compound  space group  method  result  lab value
MnP-type nickel monosilicide  Pnma, no. 62  r2SCAN meta-GGA  density 6.06 g cm⁻³; energy relative to competing phases -28 meV atom⁻¹; atomisation energy per atom 5.14 eV/atom; DOS at the Fermi level 0.25 per eV per atom  density 5.86 g/cm³ (B31 (MnP type))
Rb₂S₂Se  Cmc2₁, no. 36  phonons at Γ and the response to a field (r²SCAN+rVV10)  static dielectric constant used in AMSET 6.9; effective polar-mode energy Epo 18 meV  -